When a single HF molecule on freestanding monolayer h-BN with a pore formed by removing one N atom and its three neighbors and replacing the 6 edge atoms with O (at its physisorption site) is calculated with HSE06-D3(BJ) on r²SCAN+rVV10 geometries, the calculated Γ-point band gap (68-atom sheet supercell) is 5.91 eV.
We ran HSE06-D3(BJ) on r²SCAN+rVV10 geometries on CH₄ (one molecule) on hexagonal bilayer SiO₂ (free-standing, no defects) (in its well within the opening) and found that its calculated Γ-point band gap (84-atom sheet supercell) is 7.43 eV.